{"formula": "Sn2S", "sg": "P63/mmc, #194", "xc": "WC", "density of states within about 0.2 eV of the Fermi level [states/eV per atom]": 0.390}
{"formula": "Cs2PbSi", "sg": "Cmcm, #63", "xc": "optB88-vdW", "remark": "doubtful: it relaxed to a cell whose proportions differ from the given one's by over 8%", "density of states within about 0.2 eV of the Fermi level [states/eV per atom]": 0.612}
{"formula": "CoPt7Si2", "sg": "I4/mmm, #139", "xc": "MS0", "density of states within about 0.2 eV of the Fermi level [states/eV per atom]": 0.447, "spin polarisation near the Fermi level [%]": -0.48, "largest spin moment on one atom [μB]": 2.427}
{"formula": "Zr2VS4Se2", "sg": "P3m1, #156", "xc": "rev-vdW-DF2", "density of states within about 0.2 eV of the Fermi level [states/eV per atom]": 0.354, "spin polarisation near the Fermi level [%]": -14.97, "largest spin moment on one atom [μB]": 0.970}
{"formula": "Zr2Fe2In", "sg": "P4/mbm, #127", "xc": "AM05", "density of states within about 0.2 eV of the Fermi level [states/eV per atom]": 0.970, "spin polarisation near the Fermi level [%]": -17.31, "largest spin moment on one atom [μB]": 1.540}
{"formula": "Ag3Cu3Sn2", "sg": "Pmmm, #47", "xc": "TM", "density of states within about 0.2 eV of the Fermi level [states/eV per atom]": 0.273}
{"formula": "IrMgIn3", "sg": "Pm-3m, #221", "xc": "GW (G0W0@PBEsol)", "density of states within about 0.2 eV of the Fermi level [states/eV per atom]": 0.382}
{"formula": "Pd3Pb4", "sg": "R-3m, #166", "xc": "r²SCAN", "density of states within about 0.2 eV of the Fermi level [states/eV per atom]": 0.413}
{"formula": "Y3PBi2", "sg": "P-3m1, #164", "xc": "MS0", "density of states within about 0.2 eV of the Fermi level [states/eV per atom]": 0.176}
{"formula": "GaSb2Se", "sg": "R3m, #160", "case": "strained +1.8% in shear between [0001] and [11-20]", "xc": "r²SCAN+D3(BJ)", "density of states within about 0.2 eV of the Fermi level [states/eV per atom]": 0.374, "mean Fermi velocity [10⁵ m/s]": 5.745, "energy relative to the unstrained cell [meV/atom]": 0.152, "shear stress [GPa]": 0.112}
{"formula": "Ga5Sn3", "sg": "P4/mmm", "xc": "PBEsol", "density of states within about 0.2 eV of the Fermi level [states/eV per atom]": 0.465}
{"formula": "CoNi3SiGe", "sg": "P3m1, #156", "case": "at 6 GPa", "xc": "PBEsol", "density of states within about 0.2 eV of the Fermi level [states/eV per atom]": 0.556}
{"formula": "Sb2Ga2P3As", "sg": "P3m1, #156", "xc": "r²SCAN+D3(BJ)", "density of states within about 0.2 eV of the Fermi level [states/eV per atom]": 0.358}
{"formula": "CeCoGeH", "sg": "P4/nmm", "xc": "PBEsol", "remark": "doubtful: the average over energy may be far from the value at the Fermi level itself, and can even change the other way", "density of states within about 0.2 eV of the Fermi level [states/eV per atom]": 1.300}
{"formula": "In2CaGe", "sg": "Fm-3m, #225", "case": "keeping the Li2CaGe lattice", "xc": "PBEsol", "density of states within about 0.2 eV of the Fermi level [states/eV per atom]": 0.386, "mean Fermi velocity [10⁵ m/s]": 9.678, "elastic constant C11 [GPa]": 118.7, "elastic constant C12 [GPa]": 184.2, "elastic constant C44 [GPa]": 59.74}
{"formula": "Sr3Pt", "sg": "P6322, #182", "xc": "r²SCAN+rVV10", "remark": "doubtful: the average over energy may be far from the value at the Fermi level itself, and can even change the other way", "density of states within about 0.2 eV of the Fermi level [states/eV per atom]": 0.563}
{"formula": "rock-salt VN", "sg": "Fm-3m, #225", "case": "at 16 GPa", "xc": "HSEsol", "density of states within about 0.2 eV of the Fermi level [states/eV per atom]": 0.584, "mean Fermi velocity [10⁵ m/s]": 6.396}
{"formula": "YCo2NiGa4", "sg": "R-3m, #166", "xc": "r²SCAN", "density of states within about 0.2 eV of the Fermi level [states/eV per atom]": 0.521, "shear modulus (Hill average) [GPa]": 58.15, "Young's modulus (Hill average) [GPa]": 150.6, "elastic constant C11 [GPa]": 246.3, "elastic constant C12 [GPa]": 99.51, "elastic constant C13 [GPa]": 66.42}
{"formula": "Nb5Cu2", "sg": "I4/mmm", "xc": "LDA", "density of states within about 0.2 eV of the Fermi level [states/eV per atom]": 0.971}
{"formula": "Ca5Pt4", "sg": "C2/m, #12", "case": "(001) biaxial strain, ε∥ = +2.25%, ε⊥ = 0", "xc": "r²SCAN", "remark": "doubtful: the k-mesh, or the interpolation on it, may be too coarse", "density of states within about 0.2 eV of the Fermi level [states/eV per atom]": 0.264}
{"formula": "Ti2InN", "sg": "P63/mmc, #194", "case": "ε_biax = +1.6% in the (10-10) plane", "xc": "r²SCAN", "density of states within about 0.2 eV of the Fermi level [states/eV per atom]": 0.533, "energy relative to the unstrained cell [meV/atom]": 6.622, "mean in-plane stress, positive in tension [GPa]": 4.768}
{"formula": "LiK2F6", "sg": "P-62m, #189", "xc": "LAK", "remark": "doubtful: a missing or small moment may come from starting with too little spin, or none", "density of states within about 0.2 eV of the Fermi level [states/eV per atom]": 1.773}
{"formula": "Nb3Ru4In", "sg": "R-3m", "case": "-0.75% biaxial strain in the (0001) plane", "xc": "LDA", "density of states within about 0.2 eV of the Fermi level [states/eV per atom]": 1.038}
{"formula": "Mg6SnAl", "sg": "P4/mmm, #123", "xc": "PBEsol+D3(BJ)", "density of states within about 0.2 eV of the Fermi level [states/eV per atom]": 0.423}